DFT results

ordered Ga₀.₅Al₀.₅Bi [R3m], (112̄0) surface plane, slab thickness = 9.0 Å
functional: r²SCAN
electron affinity: 3.76 eV